At the the study of a defect in HSE06 (on r2SCAN's structures) level, a F substitutional on O in BrCa₂NbO₄ (space group Pbcm) shows a dopant donor level below the CBM (HSE06) of 1.11 eV, an acceptor transition level of the defect above the valence band maximum (HSE06) of 3.87 eV and a deepest defect energy level above the VBM or below the CBM, whichever is closer (DFT-HSE06) of 1.11 eV. According to the study of a defect in HSE06 (on r2SCAN's structures), Ca on Na's site in Na4AlZrSi2O8(PO4) (space group Cc) has a dopant donor level below the CBM (HSE06) of 0.62 eV.